DFT results

MeOH adsorbed on Si(111), with one CH3 on each top Si atom, coverage 0.87 per nm², intact / rev-vdW-DF2//r2SCAN+rVV10 (remark: not checked against measurements) / adsorbate binding energy Eb (more negative = stronger binding): -0.17 eV
amorphous In-Ga-Zn oxide (In:Ga:Zn = 1:3:6), O atom (neighbours Ga at 1.84 Å (which has 4 O), Zn at 1.94 Å (5 O), Zn at 2.31 Å (5 O), In at 2.34 Å (6 O)), defect-free, quenched sample 1, 1 eV broadening, energy scale calibrated to ZnO's measured peak / r2SCAN with a full core hole (remark: not checked against measurements; a learned potential made the glass) / oxygen K-edge photoabsorption cross section at peak 1 of 5: 1.01 Mb / maximum cross-section σ_max of O K-edge absorption peak 2 of 5: 0.87 Mb / O K-edge XANES peak cross-section (peak 3 of 5): 0.69 Mb / maximum cross-section of the 4th of 5 peaks in the O K-edge absorption spectrum: 0.68 Mb / maximum cross-section of the 5th of 5 peaks in the O K-edge absorption spectrum: 0.46 Mb
InGaZnO₄ in a low-density amorphous state at 5.24 g/cm³, O atom (neighbours Ga at 1.86 Å (which has 4 O), Zn at 1.95 Å (4 O), In at 2.11 Å (5 O)), defect-free, quenched sample 1 / r2SCAN ΔSCF (remark: not checked against measurements; a learned potential made the glass) / XPS chemical shift ΔEb of the O 1s level relative to its mean in the defect-free film: -0.17 eV
native oxide of Co metal (wurtzite CoO(0001) model, 5.7 bridging OH groups per nm²), 3-hexyne adsorbed, 1.40 nm² cell / transition-state theory on optB88-vdW//r2SCAN+rVV10 (remark: not checked against measurements; this method nearly closes the oxide's gap) / Arrhenius activation energy Ea,des for desorption of the intact molecule, T = 250 °C: 0.65 eV / common logarithm of k_des in s⁻¹ for the molecularly adsorbed species leaving intact at 150 °C: 9.0 / common logarithm of k_des in s⁻¹ for the molecularly adsorbed species leaving intact at 250 °C: 10.5 / common logarithm of k_des in s⁻¹ for the molecularly adsorbed species leaving intact at 350 °C: 11.5 / common logarithm of k_des in s⁻¹ for the molecularly adsorbed species leaving intact at 450 °C: 12.2
CH* → C* + H* on the Si-terminated (111) surface of NiSi₂ / r2SCAN+rVV10//rev-vdW-DF2 (remark: the same calculation in rev-vdW-DF2 missed its lab check) / Ea from the adsorbed reactant: 1.83 eV
a-SiO₂ surface at a coverage of 4.1 OH/nm², band of the O-H stretch of hydrogen-bonded OH bonded to Hf and Si (one mode per cell) at the reacting site after the step O-H* + HfCl4 → O-HfCl3* + HCl, 1.5 nm² cell / rev-vdW-DF2 (remark: such values missed their lab check in r2SCAN+rVV10; one small patch, and a learned potential made the glass; the product may have lower forms) / harmonic frequency ω: 3305 1/cm
bare α-Al₂O₃ (0001) substrate, surface Al atom (bonded to 3 O, and to O of the adsorbate; 0.4 Å above the adsorbate-free surface's top heavy atom) beside adsorbed atomic O, coverage 0.73 per nm² / PBEsol ΔSCF on r2SCAN+rVV10 geometries (remark: its calibration, in a metal, may not carry over) / BE(Al 2p3/2) relative to E_vac of the surface prior to adsorption (single-line experimental calibration): 78.78 eV
diamond-cubic germanium (space group Fd3̄m), Sb–vacancy pair, net spin 1 μB at charge 0 and 2 μB at charge -1 / DD-r2SCAN (remark: the spin is unsure; depends on the cell's size) / ΔQ in the one-dimensional configuration coordinate diagram (0/-1): 2.75 amu^½ Å / largest shift in atomic position between the relaxed 0 and -1 charge states: 0.17 Å
reaction [RuF5]2(g) + 11 SiH2I2(g) → Ru2Si3(s) + 5/2 SiF4(g) + 11/2 SiI4(g) + 11 H2(g) / ωB97M-V with measured sublimation enthalpies and rev-vdW-DF2's formation energy of the solid (remark: this method missed its lab check) / ΔH(298 K) of reaction: -26.23 eV
m-zirconium(IV) oxide, defect pair of a H interstitial and substitutional Cl on the O site, charge 0, at a 3-fold site of O, C1 symmetry, atom: the defect's H, with 2 Zr, 2 O and 1 Cl as neighbours / r2SCAN meta-GGA / on-site force constant along the stiffest axis (all other atoms fixed): 8.46 eV/Å² / self-force constant along the middle principal axis with the rest of the lattice frozen: 4.43 eV/Å² / lowest eigenvalue of the single-atom Hessian (all other atoms frozen): 2.87 eV/Å² / EZP(H) − EZP(D) in the harmonic approximation: 62 meV
aqueous [Co(C2H3N3)(H2O)5]²⁺, octahedral, quartet, ligand bound by 1 ring N, protonated at ring N; ligand, in any protonation state: 1,2,4-triazole / B3LYP-D4/C-PCM with no outer waters / oxygen–hydrogen bond length for the most positive hydrogen: 0.971 Å / ZPE: 483.6 kJ mol⁻¹ / coordination number of the Co center: 6
clean TiN(100) surface, C atom (bonded to O and Co, and to Ti of the surface) of intact adsorbed CoCp(CO)2, coverage 0.86 per nm² / PBEsol ΔSCF on r2SCAN+rVV10 geometries (remark: its lab check passed, but had no case like this; partly dissociated, with a bond stretched by over 18%) / binding energy of the C 1s photoemission line (zero at the Fermi level, calibrated using one measured line): 286.01 eV
ZrO₂:La,Si (P21/c monoclinic), La on 6.25% and Si on 3.12% of cation sites, compensating vacancies on 1.56% of O sites, stress-free, one quasi-random Zr29La2SiO63 cell / DFT (PBEsol) (remark: not checked against measurements; the monoclinic phase is strongly distorted) / energy above the polar orthorhombic phase (Pca2_1): -31.3 meV per formula unit
the aqueous conversion of [Cd(H2O)7]²⁺ (capped trigonal prismatic, singlet) to [Cd(H2O)6]²⁺ (octahedral, singlet), balanced by liquid water / PBE0-D3(BJ)/SMD//B3LYP-D4 with no outer waters (remark: not checked against measurements) / Gibbs energy change under standard-state conditions at 25 °C: -9.8 kJ mol⁻¹
trinickel silicide (Ni₃Si) (space group Pm3̄m), F at a vacancy trap on the Ni sublattice, F next to 1 Si and 2 Ni / r2SCAN meta-GGA (remark: not checked against measurements) / binding energy of interstitial fluorine to the vacancy excluding ZPE (positive for attraction): 2.26 eV / E_bind(F_i–vacancy) incl. ZPE (attraction positive): 2.29 eV
dissociative ionization of gaseous TiCl₃(OCH₂CF₃) by electron impact to give TiCl₃, rearranged OCH₂CF₃⁺ and 2 outgoing electrons / PBE0-D3(BJ)//ωB97X-D3(BJ) (remark: not checked against measurements) / thermochemical threshold at 0 K: 11.79 eV
gas-phase reaction Al(N(CH3)2)2I → AlH(N(CH3)2)I + CH3NCH2 / RPBE//PBE0-D3(BJ) (remark: not checked against measurements) / ΔH_rxn at 298 K: 119.5 kJ mol⁻¹
wet-etch step in which aqueous F⁻ breaks the Si-Ge bond of the SiGe cluster model Si(GeH₃)₂(OH)-GeH₃, 3 further explicit waters, etchant at 1 mol/L, associative path / ωB97M-V/C-PCM//B3LYP-D4 (remark: this method missed its lab check; the change with temperature is unreliable; ωB97M-V's barriers for Ge and SiGe are far above those from measured etch rates) / base-10 logarithm of the per-bond Eyring rate in s⁻¹ at 80 °C and an etchant concentration of 1 mol L⁻¹: 6.0
stack of MoSe2, WSe2 and WSe2 (bottom to top) in AbA CaC BcB stacking, sites lettered from the bottom, anions in capitals, strained to a common lattice / r2SCAN+rVV10 (remark: not checked against measurements) / energy of the valence band top at the Gamma point measured from the vacuum level above: -5.094 eV / fraction of the VBM probability density in layer 1 from the bottom: 18 % / fraction of the VBM probability density in layer 2 from the bottom: 62 % / fraction of the VBM probability density in layer 3 from the bottom: 20 % / E_CBM at K w.r.t. the vacuum above the top surface: -3.876 eV / layer 1 contribution to the CBM (layers counted from the bottom): 100 %
amorphous In-Zn oxide (In:Zn = 1:3), O atom (bonded to 4 Zn; 3.10 Å from the defect) at an O vacancy holding one H (charge +1; as H on metal; the missing O was bonded to 1 In and 3 Zn; nearest metals Zn at 1.9 Å, Zn at 1.9 Å, Zn at 2.5 Å, In at 2.7 Å and In at 3.3 Å) / HSE06 on r2SCAN geometries (remark: such values missed their lab check; a learned potential made the glass; the structure isn't a minimum in HSE06) / C_Q(¹⁷O): 1.45 MHz
gas-phase reaction Ru(iPr-amd)3 → Ru(iPr-amd)2 + iPr-amd, iPr-amd: N,N'-diisopropylacetamidinato / PBE0-D3(BJ) / closest Ru···N distance to the leaving ligand in the undissociated reactant: 2.082 Å / longest Ru-N contact to the leaving ligand before dissociation, in the reactant: 2.095 Å / total Wiberg-Mayer bond order to the leaving ligand: 0.96 / q_Bader(LG), reactant (LG = leaving group): -0.47 e / vertical electronic dissociation energy (unrelaxed fragments): 452 kJ mol⁻¹
AlCl2F adsorbed on Al/Ir-terminated IrAl(110) / rev-vdW-DF2 (remark: this method missed its lab check) / adsorption energy ΔE_ads (exothermic negative): -2.21 eV / ΔE_form (ref. Al(s), HCl(g), HF(g), H₂(g)): -5.46 eV
Si DB backed by three N atoms near the interface of Si₃N₄ with the polar faces of GaN, 1.0 Å into the amorphous Si3N4 from interface 2, the N face, (000-1), of GaN against Si3N4 / HSE06 hybrid DFT (remark: one site in one model) / integrated spin density in charge state +1: 0.00 μ_B / distance from the Si atom to its nearest bonded neighbor, N, in the +1 charge state: 1.722 Å / IAO atomic charge of Si for the defect in charge state +1: 1.46 e
amorphous HfO₂ with 6.7×10¹⁴ OH/cm², reaction Ru(EtCp)2 → Ru(EtCp)* + EtCp* (Ru(EtCp)2 = bis(ethylcyclopentadienyl)ruthenium), 1.19 nm² cell, gas at 10 Pa / transition-state theory on rev-vdW-DF2//r2SCAN+rVV10 (remark: this method missed its lab check on sticking probabilities; crowded by its periodic images; one patch of a glass that a learned potential made; the product can fall back, so it assumes a further step that takes 1 s; the saddle may be that of another motion; with estimated vibrations) / base-10 logarithm of the per-site net rate in s⁻¹ at 150 °C, assuming no competing reactions: -37.6 / base-10 logarithm of the per-site net rate in s⁻¹ at 250 °C, assuming no competing reactions: -33.3 / base-10 logarithm of the per-site net rate in s⁻¹ at 350 °C, assuming no competing reactions: -30.3 / base-10 logarithm of the per-site net rate in s⁻¹ at 450 °C, assuming no competing reactions: -28.2
an N dangling bond (backed by two Si) near the interface of Si3N4 on Si(001), 1.6 Å into the amorphous Si3N4 from interface 1, total charge 0, reaction: N-H + H′2 → N-H′ + HH′ / r2SCAN meta-GGA (remark: one path at one site in one model; not checked against measurements) / energy change of the reaction (products minus reactants): 0.00 eV
a-In–Ga–Zn–O with cation ratio In:Ga:Zn = 1:1:2, Zn atom (bonded to 5 O; to 4 O without the defect; 4.00 Å from the defect) at an O vacancy holding one H (charge -1; as H on metal; the missing O was bonded to 1 In, 1 Ga and 2 Zn; nearest metals In at 1.7 Å, In at 2.1 Å, Zn at 2.2 Å, Ga at 2.7 Å and Zn at 3.2 Å) / r2SCAN meta-GGA (remark: not checked against measurements; a learned potential made the glass; metals trap two of the electrons, and in HSE06 such forms are almost never as stable as charge +1; includes a lasting rearrangement of the glass; without the cell's charged background, about 0.2 eV higher per unit of positive charge; with the core hole its sign may differ) / initial-state ΔBE(Zn 1s) vs. the Zn mean in the defect-free film: 0.10 eV / initial-state chemical shift of the Zn 1s XPS binding energy from the same atom's defect-free value: -0.06 eV
Ru(0001), with a quarter layer of O in hcp hollows (2×2), Cl atom (in ClHSi; bonded to Si, and to Ru of the surface) of reacted SiH3Cl (split into ClHSi (on O and Ru) and 2 × H (on Ru)), coverage 0.99 per nm² / RPBE ΔSCF on r2SCAN+rVV10 geometries (remark: not checked against measurements; other products may be lower) / BE(Cl 2p3/2) + Φ(adsorbate-free surface) − BE(Cl 2p3/2, Cl bonded to Si in SiH₃Cl gas): -2.22 eV
cobalt disilicide (CoSi₂) (space group Fm3̄m), silicon antisite on the cobalt site paired with cobalt interstitial, lowest such form found / r2SCAN + dilute-defect thermodynamics with r2SCAN vibrations (remark: not checked against measurements; the vibrations may not be converged with the k-points) / log10 ceq (per lattice site) at 400 °C, stoichiometric composition: -12.4 / log10 of the equilibrium defect concentration per lattice site at 400 °C with 0.2 at.% excess Co: -14.4 / log10 of the equilibrium defect concentration per lattice site at 400 °C with 0.2 at.% excess Si: -11.1
Σ51 (551)[1-10] symmetric tilt grain boundary in fcc Cu / PBEsol + Landauer transport (remark: the same calculation in r2SCAN missed its lab check) / specific resistance: 0.122 fΩ m² / average electron reflection coefficient: 12.5 % / Landauer conductance divided by cross-sectional area: 1.022 ×10¹⁵ S/m²
4H-carborundum, defect pair of a missing C atom and antisite Si on the C sublattice, 4H polytype, charge 0, C1 symmetry, local vibrational mode: the highest of 2, in a phonon gap / HSE06 at r2SCAN's lattice (remark: its lab check passed, but had no case like this) / harmonic frequency ω: 658 1/cm
beta-trisilicon tetranitride, defect pair of substitutional Ti on the Si site and antisite Si on the N sublattice, charge +3, Cs symmetry, local vibrational mode: the 3rd highest of 4, mostly of atoms other than the defect's Si, in a phonon gap / r2SCAN meta-GGA (remark: its lab check passed, but had no case like this) / harmonic frequency ω: 797 1/cm
calcium- and zirconium-codoped wurtzite AlN, with 8.33% and 8.33% of cation sites occupied, respectively, (0001) film at +2% biaxial strain, one quasi-random Al40Ca4Zr4N48 cell / DFT-LDA (remark: the same calculation in r2SCAN+rVV10 missed its lab check) / thickness-extensional coupling factor squared, k_t²: 19.8 %